TiSnO4 (space group Cm), F_O, 2a site at (0.12, 0, 0.78); r2SCAN with HSE06 band edges (remark: further charges may be stable); PL FWHM (300 K, hole capture, initial charge 0): 0.63 eV